Within transition-state theory on HSE06-D3(BJ)//r2SCAN+rVV10 with a CCSD(T) cluster correction, the etch step (*O)3Si(CH3) + HF(g) → (*O)2SiF(CH3) + *OH (HF breaking the Si-O back bond) on a-SiO2 with 4.1 Si-CH3 groups/nm² (at the Si that starts bonded to O at 1.62, O at 1.64, O at 1.67 and C at 1.85 Å, whose 1.62 Å bond breaks, 1.45 nm² cell) (remark: r2SCAN+rVV10 missed its lab check on barriers; may include the release of crowding strain; one patch of a glass that a learned potential made; one site of one small amorphous model) is found to have a log₁₀ of the barrier-crossing rate (s⁻¹ per free site) from the gas phase at 25 °C and 1 Torr of -13.2, a log₁₀ of the barrier-crossing rate (s⁻¹ per free site) from the gas phase at 250 °C and 1 Torr of -6.5, a log₁₀ of the barrier-crossing rate (s⁻¹ per free site) from the gas phase at 600 °C and 1 Torr of -2.9, a log₁₀ of the surface reaction rate constant k (s⁻¹) from the adsorbed state at 25 °C of -9.1, a log₁₀ of the surface reaction rate constant k (s⁻¹) from the adsorbed state at 250 °C of -0.3 and a log₁₀ of the surface reaction rate constant k (s⁻¹) from the adsorbed state at 600 °C of 4.4.
The etch step F2(g) → F (on a further Si) + F (on the site's neighbour Si and the site's own Sn), with the surface's Si-Sn (the named bond) parted (the first reaction of F2 near the Sn-Si back bond of (*Si)2SnF2; once the site has reacted with 1 F2; Sn in place of the reacting Si atom) on F-terminated Si(100)-(2×1) (one F per dimer atom) (1.18 nm² cell) was studied in transition-state theory on RPBE//r2SCAN+rVV10 (remark: r2SCAN+rVV10 missed its lab check on barriers; another bond may react more easily; the saddle may be that of another motion), where its log₁₀ of the barrier-crossing rate (s⁻¹ per free site) from the gas phase at 25 °C and 1 Torr equals -1.9, its log₁₀ of the barrier-crossing rate (s⁻¹ per free site) from the gas phase at 250 °C and 1 Torr equals 0.4 and its log₁₀ of the barrier-crossing rate (s⁻¹ per free site) from the gas phase at 600 °C and 1 Torr equals 1.8.